Simulation summary

crystal; symmetry; case; theory; mean electron effective mass [electron masses]
Sr4Hf3O10; I4/mmm; at 10 GPa; rSCAN; 0.49
SnGe2SiO8; Cmmm; +1.6% uniaxial strain along [010], other dimensions held; DFT-LDA; 0.25
Pb5CdSe3Te3; P3m1; -; DFT (PBEsol); 0.16
Al5InNP3As2; Pm; -; HSE06 hybrid DFT; 0.22
rhombohedral BiAlO3; R3c; -; HSE06 hybrid DFT; 0.36
MgZnSn2P4O16; C2/m; -1.5% biaxial strain in the (001) plane; r2SCAN meta-GGA; 0.50
C10H12P2O4; P-1; at 1 GPa; r2SCAN+D3(BJ); 1.41
Sr2CN2Cl2; P-3m1; -; DFT (PBEsol); 0.74
SrSnZr2O6; R3; at 16 GPa; MS-B86bl; 0.67
Ga2Se2Te; I4_1md; -1.5% biaxial strain in the (001) plane; DFT-LDA; 0.31
C10H11NTe; P-1; at 1 GPa; optPBE-vdW; 1.99
polar orthorhombic zirconia; -; -3% biaxial strain in the (010) plane; HSE06 hybrid DFT; 1.59